[rev-vdW-DF2] gamma-phase Zn₁₁Ni₂ (remark: not checked against measurements): harmonic free energy of formation at 200 °C = -0.133 eV/atom, harmonic free energy of formation at 300 °C = -0.130 eV/atom, harmonic free energy of formation at 400 °C = -0.127 eV/atom
[RPBE//rev-vdW-DF2] Zn₁₆Nb (Cmcm) (remark: not checked against measurements): harmonic free energy of formation at 200 °C = -0.020 eV/atom, harmonic free energy of formation at 300 °C = -0.018 eV/atom, harmonic free energy of formation at 400 °C = -0.016 eV/atom
[optB88-vdW//rev-vdW-DF2] RuBr₃ (P6₃/mcm) (remark: not checked against measurements; has imaginary modes; open d shells are described poorly without a U): harmonic free energy of formation at 200 °C (from solid Ru and Br2 gas at 1 bar) = -0.288 eV/atom, harmonic free energy of formation at 300 °C (from solid Ru and Br2 gas at 1 bar) = -0.228 eV/atom, harmonic free energy of formation at 400 °C (from solid Ru and Br2 gas at 1 bar) = -0.168 eV/atom
[r2SCAN+rVV10//rev-vdW-DF2] ScCl (R3̄m) (remark: not checked against measurements; open d shells are described poorly without a U; counts from a magnetic state of an element, which rev-vdW-DF2 finds nonmagnetic): harmonic free energy of formation at 200 °C (from solid Sc and Cl2 gas at 1 bar) = -1.541 eV/atom, harmonic free energy of formation at 300 °C (from solid Sc and Cl2 gas at 1 bar) = -1.502 eV/atom, harmonic free energy of formation at 400 °C (from solid Sc and Cl2 gas at 1 bar) = -1.463 eV/atom